First-principles data

| Compound | Space group | Theory | Spontaneous electric polarisation (P$_{s}$) [μC/cm²] | Upper bound on the polarization switching barrier [meV/atom] | Potential-well depth of the polar phase (upper limit) [meV/atom] | Upper limit on the intrinsic ferroelectric switching field E$_{sw}$ [MV/cm] | Nonpolar reference energy per atom above the polar state [meV/atom] |
|---|---|---|---|---|---|---|---|
| lanthanum silver oxysulfide | P4bm | r²SCAN | 6.0 | 3.6 | 0.4 | 16.3 | 0.4 |